Computed values

[HSE06 on r2SCAN geometries] amorphous In-Ga-Zn oxide (In:Ga:Zn = 3:1:1), In atom (neighbours O at 2.02, 2.07, 2.10 and 2.10 Å; nearest metal Ga at 3.13 Å; 2.7 Å from the defect) at an O vacancy (charge +2; the missing O was bonded to 3 In; nearest metals In at 2.6 Å, In at 2.6 Å, In at 2.7 Å, In at 3.1 Å and In at 3.5 Å) (remark: such values missed their lab check, which had only other elements; a learned potential made the glass): ¹¹⁵In quadrupole coupling C_Q (eQV_zz/h) = 677 MHz, EFG asymmetry parameter η = 0.33
[r2SCAN+rVV10] clean Ru(0001) surface, reaction Ru(tmm)(CO)3 → C7H5O3Ru* + H* (by C-H scission; Ru(tmm)(CO)3 = tricarbonyl(trimethylenemethane)ruthenium) at a full inhibitor layer of 2,2,6,6-tetramethyl-3,5-heptanedione (enol) (bound by Hthd → C11H19O2* + ½ H2; 1.9 per nm²), 1.57 nm² cell (remark: not checked against measurements; the inhibitors move aside, over an unknown barrier): ΔE_rxn (separated reactants → adsorbed products) = 1.02 eV